Calculated properties

| compound | system | method | remark | isotropic hyperfine coupling constant of ¹⁷⁷Hf [MHz] | dipolar ¹⁷⁷Hf hyperfine coupling constant T (A∥ = a_iso + 2T) [MHz] |
|---|---|---|---|---|---|
| monoclinic hafnium oxide | pair made of a Lu-on-Hf substitution and an Al-on-Hf substitution, charge -1, spin 1/2, about C1 symmetry, nucleus: Hf with 7 O at 2.07 to 2.21 Å, 3.17 Å from the atom with the most spin | DFT-HSE06 | this charge is never the stable one; the isotropic part lacks core polarization | -8.21 | -0.36 |